Calculated properties

gas-phase negative ion formation via e⁻ + RhHCl → RhCl⁻ + H by PBE0-D3(BJ)//ωB97X-D3(BJ) (remark: not checked against measurements) → thermochemical threshold Eth(0 K) 0.95 eV
gas-phase dissociation EtOH → OEt + H, parent molecule: ethanol by CCSD(T)//ωB97X-D3(BJ) (remark: not checked against measurements; a structure keeps a stray imaginary mode) → energy required to break the bond at T = 0 K 4.42 eV
antipolar orthorhombic (Pbca) Hf0.5Zr0.5O2 with Te on 12.5% of the cation sites, stress-free, one quasi-random Hf14Zr14Te4O64 cell by r²SCAN+rVV10 → mean Te charge state from Bader partitioning, positive for electron loss 2.48 e, mean Hf charge state from Bader partitioning, positive for electron loss 2.73 e, mean Zr charge state from Bader partitioning, positive for electron loss 2.69 e, mean O charge state from Bader partitioning, positive for electron loss -1.34 e
GaAs(110) slab with 6.7 HF per nm² adsorbed on its originally bare surface, in-plane supercell area: 1.35 nm2 by RPBE//r²SCAN+rVV10 (remark: r2SCAN+rVV10 missed its lab check on level shifts) → ΔV_vac relative to the unmodified surface, referenced to the bulk-like potential in the slab interior 1.55 eV